{"formula": "Cs2InBiI6(10-10) slab", "sg": "R-3", "case": "film 5.1 angstroms in thickness", "xc": "LDA", "electron affinity χ [eV]": 4.21}
{"formula": "Pd2AuCuSn4", "case": "(10-10) thin film, around 11 angstroms thick, outermost tin swapped out for antimony", "xc": "optPBE-vdW", "work function φ [eV]": 4.78}
{"formula": "TiCoSi", "sg": "P-62m", "case": "Au atom occupying a Si lattice site (next to 6 Co and 3 Ti), 16.7% Au-doped", "xc": "r2SCAN", "remark": "doubtful: the average over energy may be far from the value at the Fermi level itself, and can even change the other way", "electronic density of states near the Fermi level (within about 0.4 eV) [states/eV per atom]": 0.689}
{"formula": "NiFe", "sg": "R3m", "case": "Co atom occupying a Ni lattice site (site 1 of 4), 25% Co-doped", "xc": "PBEsol", "electronic density of states near the Fermi level (within about 0.4 eV) [states/eV per atom]": 1.279, "spin polarization ratio near the Fermi energy [%]": -26.27, "total magnetic moment per cell [μB]": 13.34, "maximum atom-resolved spin moment [μB]": 2.489}
{"formula": "Sc7NiCl12", "sg": "R-3", "case": "neutral Sc self-interstitial, 40-atom supercell", "xc": "PBEsol", "remark": "doubtful", "total magnetic moment per cell [μB]": 0.000, "maximum atom-resolved spin moment [μB]": 0.000}
{"formula": "ScBN2", "sg": "P3m1", "xc": "GW (G₀W₀@PBEsol)", "calculated band-gap energy [eV]": 2.95}
{"formula": "SrMg5Zn2", "sg": "Immm", "case": "Ag atom occupying a Mg lattice site (10-fold site), 1 in every 15 substituted", "xc": "PBEsol", "substitution energy E_sub [eV]": -0.25}
{"formula": "Hf5In", "sg": "P-62m", "case": "(10-10) surface, 4.7 Å film", "xc": "r2SCAN", "surface energy per unit area [J m⁻²]": 2.17}
{"formula": "ZrTiPd2Cu2Al2", "sg": "P-4m2", "case": "neutral Cu-on-Ti antisite, 32-atom cell, from the pure elements", "xc": "r²SCAN+D3(BJ)", "remark": "doubtful: it includes the strain energy of another functional's geometry", "E_f [eV]": 1.72}
{"formula": "Ta5Mo4Pt(110) slab", "sg": "P4/mmm", "case": "film 6.8 angstroms in thickness", "xc": "r²SCAN+SOC", "work function φ [eV]": 4.73}
{"formula": "Sc4GaC2Sb(11-20) slab", "sg": "P-6m2", "case": "film 5.0 angstroms in thickness", "xc": "r2SCAN", "work function φ [eV]": 3.49}
{"formula": "Zn3Ta2O8", "sg": "C2/c", "case": "Ga atom occupying a Zn lattice site (site 2 of 2), 1 in every 6 substituted", "xc": "WC", "remark": "doubtful: it includes the strain energy of another functional's geometry", "substitution energy E_sub [eV]": 1.28}